First-principles data

Task: estimate the rSCAN result for TiBiSe2 (space group P-6m2).
Answer: ΔHf -0.9 eV atom⁻¹

Task: estimate the PBEsol result for Ti5MoCN5 (space group P3m1).
Answer: ΔHf -1.5 eV atom⁻¹

Q: What does r2SCAN give for Ga3BAsBi3 (space group Cm)?
A: The ΔHf is 0.1 eV atom⁻¹.

Task: estimate the MS1 result for LiPt5 (space group P4/mmm, No. 123).
Answer: ΔHf -0.1 eV atom⁻¹

Task: estimate the HSE06 result for Al4As2PSb (space group I-42m, No. 121).
Answer: ΔHf -0.5 eV atom⁻¹

Q: What does LDA give for Cd2S3Zn (space group Imm2, No. 44)?
A: The ΔHf is -0.7 eV atom⁻¹.

Q: What does PBEsol give for LuZr3 (space group P-6m2, No. 187)?
A: The ΔHf is 0.0 eV atom⁻¹.

Task: estimate the vdW-DF3-opt1 result for Ti2Ru (space group I4/mmm).
Answer: ΔHf -0.5 eV atom⁻¹

Task: estimate the r2SCAN result for NbV3CN3 (space group P3m1).
Answer: ΔHf -1.0 eV atom⁻¹

Q: What does rVV10 give for BiI6Rh (space group C2, No. 5)?
A: The ΔHf is -0.7 eV atom⁻¹.

Task: estimate the PBEsol result for ScIn2S4Br (space group C2/m).
Answer: ΔHf -0.9 eV atom⁻¹

Task: estimate the vdW-DF2 result for In2LaPd4 (space group I4/mmm, No. 139).
Answer: ΔHf -0.6 eV atom⁻¹

Task: estimate the LDA result for AlBiS6Sb2 (space group R3m, No. 160).
Answer: ΔHf -0.5 eV atom⁻¹

Task: estimate the PET-OMat-S (machine-learned potential) result for Al3CCr8 (space group P422, No. 89).
Answer: ΔHf 0.3 eV atom⁻¹

Q: What does r2SCAN give for Cu2GaIr (space group P4/mmm, No. 123)?
A: The ΔHf is -0.2 eV atom⁻¹.

Q: What does vdW-DF3-opt2 give for Cu2HgSiS4 (space group Pmn21) (remark: doubtful: it includes the strain energy of another functional's geometry)?
A: The ΔHf is -0.5 eV atom⁻¹.

Task: estimate the PBEsol result for Ca3STe2 (space group P-3m1, No. 164).
Answer: ΔHf -1.8 eV atom⁻¹

Task: estimate the r2SCAN+SOC result for AlCaGa2Zn (space group I-4m2, No. 119).
Answer: ΔHf -0.4 eV atom⁻¹

Q: What does LAK give for AlN4Y3 (space group R3m, No. 160) (remark: doubtful: it includes the strain energy of another functional's geometry)?
A: The ΔHf is -1.4 eV atom⁻¹.

Task: estimate the r2SCAN result for CuHf2Pd (space group Fm-3m, No. 225).
Answer: ΔHf -0.3 eV atom⁻¹

Task: estimate the PBEsol result for AlSeZr (space group P4/nmm, No. 129).
Answer: ΔHf -0.9 eV atom⁻¹

Task: estimate the MACE-MPA-0 (machine-learned potential) result for InGaS2 (space group C2/c).
Answer: ΔHf -0.5 eV atom⁻¹

Q: What does LDA give for Mg6S8Sn (space group Fm-3m, No. 225) (remark: doubtful: it includes the strain energy of another functional's geometry)?
A: The ΔHf is -1.4 eV atom⁻¹.

Q: What does r2SCAN+D3(BJ)-ATM give for RbCdInF6 (space group P312)?
A: The ΔHf is -2.8 eV atom⁻¹.